DFT results

compound; case; functional; oxygen 2p content of the orbital vacated by vertical electron removal [%]; hydrogen 1s content of the orbital vacated by vertical electron removal [%]; carbon 2p content of the orbital vacated by vertical electron removal [%]; root-mean-square (RMS) radius of the orbital from which the electron is removed in vertical ionization [Å]
gaseous Sc(OEt)3; name: triethoxoscandium; ωB97M-V//ωB97X-D3(BJ); 77; 11; 10; 2.5